Calculated properties

r²SCAN run on LiScTiO4 [Cm, no. 8] finished: cell volume per atom = 10.8 Å³ per atom
r²SCAN run on KLi6AsSe2 [P4/nmm, no. 129] finished: formation enthalpy = -1.16 eV/atom
r²SCAN run on Mn2CoAsN [I4/mcm, no. 140] finished: cell volume per atom = 12.5 Å³ per atom
r²SCAN run on MgRh2In [Fm-3m, no. 225] finished: incompressibility = 155 GPa
r2SCAN+U run on LiFeCl3 [Amm2] finished: cell volume per atom = 20.7 Å³ per atom
r2SCAN+U run on Mn4O5(OH)3 [Pm] finished: cell volume per atom = 9.3 Å³ per atom
r2SCAN+U run on NiP2O5F2 [C2] finished: formation enthalpy = -2.30 eV/atom
r²SCAN run on SrCoRh2Pd2 [Cmmm, no. 65] finished: maximum local moment m_max = 2.31 Bohr magnetons, μ0M = 0.40 T, magnitude of the spin polarisation of the Fermi-level density of states = 29 %, ferromagnetic stabilization energy relative to the lowest competing magnetic order = 38.2 meV per magnetic atom